First-principles data

SnCaSe$_2$ (R$\bar{3}$m) by DFT (LDA) → cell volume per atom 25.5 Å3/atom